First-principles data

CdMg<sub>2</sub>O<sub>3</sub> (space group Cc, No. 9), (010) facet, slab thickness = 15.1 Å
functional: HSE06
mean distance to the closest neighbouring atom: 1.977 angstrom
film thickness t from the outermost nuclear positions: 13.31 angstrom
shortest interatomic distance: 1.861 angstrom

BiAg<sub>3</sub>Se<sub>4</sub> (space group C2/m, No. 12), Sb<sub>Se</sub> center (next to 4 Ag and 2 Bi), substitution level 1/16
functional: PBEsol
electronic density of states near the Fermi level (within about 0.4 eV): 0.385 states/eV per atom

Ca2Zn3Ge (space group Pmc21)
functional: PBEsol
computed band-gap energy: 0.00 eV

Ga<sub>3</sub>IrScY<sub>2</sub>Ge<sub>2</sub> (space group Amm2, No. 38)
functional: PET-MAD-S 1.6 (machine-learned potential)
E<sub>form</sub>: -0.91 eV atom⁻¹

AgMgBa (space group P4/nmm, No. 129), (100) facet, slab thickness = 11.7 Å
functional: PBEsol
work function φ: 2.86 eV

In<sub>8</sub>P<sub>3</sub>As<sub>4</sub>Sb (space group R3m, No. 160), neutral V<sub>P</sub> center (site 1 of 3), 48-atom host supercell, chemical potentials taken from the elemental phases
functional: LDA
remark: doubtful: it includes the strain energy of another functional's geometry
formation enthalpy: 2.58 eV

Sn<sub>2</sub>Cd<sub>4</sub>SeS<sub>7</sub> (space group Pm, No. 6)
functional: r2SCAN
electron effective mass m*: 0.24 m₀

L12 Ir<sub>3</sub>V, Li<sub>V</sub> center, substitution level 1/8
functional: HSE06
electronic density of states near the Fermi level (within about 0.4 eV): 0.388 states/eV per atom

In4Ga3As7 (space group P1), neutral In vacancy (site 4 of 4), 28-atom cell, from the pure elements
functional: LDA
remark: doubtful: it includes the strain energy of another functional's geometry
formation enthalpy: 3.30 eV

Ca2SiO4 (space group C2/c), (001) surface, 5.9 Å film
functional: HSE06
computed band-gap energy: 5.34 eV

Ag2HgGeS3Te (space group Cm), P substituting for Te, 1 in 4
functional: MS1
remark: doubtful: the moment doesn't fit the electron count, so bands are partly filled on this k-mesh
computed gap between the highest occupied and lowest unoccupied levels: 0.000 eV

Cs2PbSbH (space group P21/m), (010) surface, 7.0 Å film
functional: HISS
computed E<sub>g</sub>^dir: 1.466 eV